DFT results

SOGGA run on MgZr3Ir2NiGa2 (space group Amm2) finished: DOS within ~0.2 eV of EF = 0.581 states/eV per atom